DFT results

- Hf4SnS7Se3 [#156], neutral missing Hf atom (V_Hf) (site 4 of 4), 45-atom cell, from the pure elements: rVV10 E_f 6.95 eV
- ordered In0.8Ga0.2N [#44], neutral In self-interstitial (In_i), 30-atom cell, from the pure elements: HSE06 (remark: doubtful: it includes the strain energy of another functional's geometry) E_f 6.00 eV
- LaHfNbN3 [#11], neutral missing Nb atom (V_Nb), 24-atom cell, from the pure elements: r²SCAN E_f 2.81 eV
- Ag3Te [#12], neutral Te self-interstitial (Te_i), 32-atom cell, Te-rich: PET-OMat-S (machine-learned potential) (remark: doubtful: the cell, or its vacuum, may be too small for this result) E_f 1.39 eV
- HfTaVC2 [#160], neutral Ta on the Hf site (Ta_Hf), 35-atom cell, from the pure elements: r²SCAN E_f -0.08 eV
- Ru5Ir [#189], neutral missing Ru atom (V_Ru) (next to 2 Ir and 10 Ru), 36-atom cell, Ir-rich: PBEsol E_f 2.79 eV
- Hf2TaSe3Te3 [Cm], neutral Te vacancy (next to 2 Hf and 1 Ta), 27-atom cell, from the pure elements: rVV10 E_f 2.43 eV
- MgRh4Al3 [#123], neutral Rh on the Al site (Rh_Al) (site 2 of 3), 32-atom cell, from the pure elements: PBEsol E_f 3.36 eV